transition-state theory on HSE06-D3(BJ)//r²SCAN+rVV10 with a ωB97M-V cluster correction run on bare α-quartz SiO2(0001), dangling bonds closed as Si–O–Si bridges, etch step (*O)3SiF + HF(g) + HF(g) → (*O)2SiF2 + *OH + HF(g) (HF breaking the Si-O back bond, with a second HF as the proton's relay; once the site has reacted with 1 HF), simulation box with 1.44 nm² in-plane area (remark: r2SCAN+rVV10 missed its lab check on barriers) finished: log10 of the rate constant of crossing the barrier in s⁻¹ (from the adsorbed state, 25 °C) = -2.1, log10 of the rate constant of crossing the barrier in s⁻¹ (from the adsorbed state, 250 °C) = 3.5, log10 of the rate constant of crossing the barrier in s⁻¹ (from the adsorbed state, 600 °C) = 6.4
transition-state theory on HSE06-D3(BJ)//r²SCAN+rVV10 with a CCSD(T) cluster correction run on NH2/NH-terminated β-Si3N4(0001) (6.0 NH2/nm², 6.0 NH/nm²), etch step (*N)2(*NH)Ti(NH2) + HF(g) + H2O(g) → (*N)2(*NH)TiF + H2O(g) + NH3(g) (HF replacing NH2, with H2O as the proton's relay; Ti in place of the reacting Si atom), simulation box with 1.50 nm² in-plane area (remark: r2SCAN+rVV10 missed its lab check on barriers; a higher saddle may lie on the way; a proton is already shared or passed in the adsorbed state) finished: log10 of the rate constant of crossing the barrier in s⁻¹ (from the adsorbed state, 25 °C) = 6.2, log10 of the rate constant of crossing the barrier in s⁻¹ (from the adsorbed state, 250 °C) = 8.9, log10 of the rate constant of crossing the barrier in s⁻¹ (from the adsorbed state, 600 °C) = 10.4
transition-state theory on rev-vdW-DF2//r²SCAN+rVV10 run on hydroxylated (010) surface of β-Ga2O3 with terminal and bridging OH densities of 5.8 and 5.8 nm⁻², respectively, reaction O-H* + ZrCp(NMe2)3 → O-Zr(C5H5)(NMe2)2* + HNMe2 (first ligand exchange), slab model with a 1.37 nm² lateral cell (remark: r2SCAN+rVV10 missed its lab check on barriers; a barrierless path may exist; a lower path may exist) finished: log10 of the rate constant of crossing the barrier in s⁻¹ (from the adsorbed state, 100 °C) = 9.2, log10 of the rate constant of crossing the barrier in s⁻¹ (from the adsorbed state, 200 °C) = 9.7, log10 of the rate constant of crossing the barrier in s⁻¹ (from the adsorbed state, 300 °C) = 10.1, log10 of the rate constant of crossing the barrier in s⁻¹ (from the adsorbed state, 400 °C) = 10.3
transition-state theory on HSE06-D3(BJ)//r²SCAN+rVV10 run on zinc-blende ZnS(110) with 1 ML H2S relative to surface Zn, 1/3 ML of it dissociated into SH and H, reaction S-H* + ZnEt2 → S-ZnEt* + C2H6 (first ligand exchange), slab model with a 1.22 nm² lateral cell (remark: r2SCAN+rVV10 missed its lab check on barriers; the reference surface relaxed to a lower form) finished: log10 of the rate constant of crossing the barrier in s⁻¹ (from the adsorbed state, 100 °C) = 9.0, log10 of the rate constant of crossing the barrier in s⁻¹ (from the adsorbed state, 200 °C) = 9.7, log10 of the rate constant of crossing the barrier in s⁻¹ (from the adsorbed state, 300 °C) = 10.1, log10 of the rate constant of crossing the barrier in s⁻¹ (from the adsorbed state, 400 °C) = 10.4
transition-state theory on RPBE//r²SCAN+rVV10 run on Br-covered Ta(110) (3.3 Br atoms per nm² on the terrace), etch step *TaBr + *Br → TaBr2(g) (the Ta is an adatom, and takes Br from the terrace), periodic surface cell, 1.23 nm² in area (remark: not checked against measurements; its electronic state is in doubt; the products lie above the transition state; the saddle may be that of another motion) finished: log10 of the rate constant of crossing the barrier in s⁻¹ (25 °C) = 4.6, log10 of the rate constant of crossing the barrier in s⁻¹ (250 °C) = 8.1, log10 of the rate constant of crossing the barrier in s⁻¹ (600 °C) = 10.0
transition-state theory on r²SCAN+rVV10 run on hydroxylated α-Al2O3(0001) (5.1 terminal OH nm⁻², 5.1 bridging OH nm⁻²), reaction O-H* + Si2Cl6 → O-Si(SiCl3)Cl2* + HCl (first ligand exchange; SiCl3 = trichlorosilyl), simulation box cross-sectional area: 1.37 nm2 (remark: this method missed its lab check on barriers; a higher saddle may lie on the way) finished: log10 of the rate constant of crossing the barrier in s⁻¹ (from the adsorbed state, 300 °C) = 10.3, log10 of the rate constant of crossing the barrier in s⁻¹ (from the adsorbed state, 400 °C) = 10.5
transition-state theory on r²SCAN+rVV10 run on otherwise clean InP(110), reaction Al(CH3)2* → AlCH3* + CH3* (decomposition of an adsorbed fragment; the group's CH3 moves to a surface In atom that is bonded to its site, and its Al atom bonds to a surface P atom that is two bonds from its site) at two bonded surface atoms (In-CH3 and P-Al(CH3)2), 1.47 nm² cell (remark: this method missed its lab check on barriers; the surface rearranged as it relaxed) finished: log10 of the rate constant of crossing the barrier in s⁻¹ (from the start of the path, 400 °C) = 7.2, log10 of the rate constant of crossing the barrier in s⁻¹ (from the start of the path, 550 °C) = 8.2, log10 of the rate constant of crossing the barrier in s⁻¹ (from the start of the path, 700 °C) = 8.9
transition-state theory on HSE06-D3(BJ)//r²SCAN+rVV10 run on clean GaAs(001)-β2(2×4), reaction AsH2C(CH3)3(g) → AsHC(CH3)3* + H* (dissociative adsorption) at the two atoms of one dimer (bare As and bare As), the dimer is a top one, 2.55 nm² cell (remark: r2SCAN+rVV10 missed its lab check on barriers; a higher saddle may lie on the way; the adsorbed state is at another site) finished: log10 of the rate constant of crossing the barrier in s⁻¹ (from the adsorbed state, 400 °C) = -8.3, log10 of the rate constant of crossing the barrier in s⁻¹ (from the adsorbed state, 550 °C) = -4.3, log10 of the rate constant of crossing the barrier in s⁻¹ (from the adsorbed state, 700 °C) = -1.5
transition-state theory on HSE06-D3(BJ)//r²SCAN+rVV10 run on Ge(111), with one H on each top Ge atom, reaction Ge-H* + WF6 → Ge-WF5* + HF (ligand exchange on a hydrogen-ended surface), 1.25 nm² cell (remark: not checked against measurements; its electronic state is in doubt) finished: log10 of the rate constant of crossing the barrier in s⁻¹ (from the adsorbed state, 100 °C) = -10.2, log10 of the rate constant of crossing the barrier in s⁻¹ (from the adsorbed state, 200 °C) = -5.7, log10 of the rate constant of crossing the barrier in s⁻¹ (from the adsorbed state, 300 °C) = -2.7, log10 of the rate constant of crossing the barrier in s⁻¹ (from the adsorbed state, 400 °C) = -0.6
transition-state theory on r²SCAN+rVV10 run on otherwise clean pseudomorphic Si0.5Ge0.5(001)-2×1 on Si (−2.0% in-plane strain), reaction SiH2CH3* → SiH2* + CH3* (decomposition of an adsorbed fragment; the group's CH3 moves to a surface Si atom that is two bonds from its site, and its Si atom bonds to a surface Ge atom that is two bonds from its site) at the two atoms of one dimer (Si-SiH2CH3 and Si-H), slab model with a 2.36 nm² lateral cell (remark: this method missed its lab check on barriers; a lower path may exist; a state with two lone dangling bonds may have a lower, spin-polarized form; may be too high, as neighbouring dimers tilt alike at a saddle; one random arrangement of the alloy; the reference surface relaxed to a lower form) finished: log10 of the rate constant of crossing the barrier in s⁻¹ (400 °C) = 3.0, log10 of the rate constant of crossing the barrier in s⁻¹ (600 °C) = 5.0, log10 of the rate constant of crossing the barrier in s⁻¹ (800 °C) = 6.4, log10 of the rate constant of crossing the barrier in s⁻¹ (1000 °C) = 7.3
transition-state theory on HSE06-D3(BJ)//r²SCAN+rVV10 run on bare C-type (bixbyite) In2O3(111), etch step *OH + *OH → *O + H2O(g) (H2O forming from OH and a neighbouring OH; once the site has reacted with 2 HBr), simulation box with 1.78 nm² in-plane area (remark: not checked against measurements; the initial surface may have a lower form; the products lie above the transition state) finished: log10 of the rate constant of crossing the barrier in s⁻¹ (25 °C) = -11.5, log10 of the rate constant of crossing the barrier in s⁻¹ (250 °C) = -1.0, log10 of the rate constant of crossing the barrier in s⁻¹ (600 °C) = 4.5
transition-state theory on HSE06-D3(BJ)//r²SCAN+rVV10 run on hydroxylated monoclinic HfO2(001), with 7.6 bridging OH per nm², reaction O-AlEt2* + H2O → O-AlEt(OH)* + C2H6 (co-reactant's ligand exchange; following O-H* + AlEt3 → O-AlEt2* + C2H6; the grafted Al is bonded to two O of the surface), 1.06 nm² cell (remark: r2SCAN+rVV10 missed its lab check on barriers; the barrier may be largely the molecule's release from another site) finished: log10 of the rate constant of crossing the barrier in s⁻¹ (from the adsorbed state, 400 °C) = 6.5